Simulation summary

| Formula | Space group | Case | Method | Remark | Result |
|---|---|---|---|---|---|
| SnGe₃Si₈ | P3m1, trigonal | -2% uniaxial strain along [0001] | GFN1-xTB (tight binding) | - | energy relative to the unstrained cell 3.557 meV/atom; uniaxial stress, positive in tension -2.464 GPa |
| NaMnO₂ | P-1, triclinic | -0.5% uniaxial strain along [001] | HSE03 | doubtful: it includes the strain energy of another functional's geometry | energy relative to the unstrained cell -0.253 meV/atom |
| TaNbB₂ | Amm2, orthorhombic | +3% uniaxial strain along [100], other dimensions held | PET-MAD-S 1.6 (machine-learned potential) | - | energy relative to the unstrained cell 14.53 meV/atom; uniaxial stress, positive in tension 13.29 GPa |
| HfZrO4 | P-4m2 | -1% biaxial strain in the (001) plane | r²SCAN | - | energy relative to the unstrained cell 4.545 meV/atom; mean in-plane stress, positive in tension -6.263 GPa |
| Sc₂Ge₂Te₅ | P-3m1, trigonal | +1.6% biaxial strain in the (10-10) plane, other dimensions held | rev-vdW-DF2 | - | energy relative to the unstrained cell 3.329 meV/atom; mean in-plane stress, positive in tension 1.141 GPa |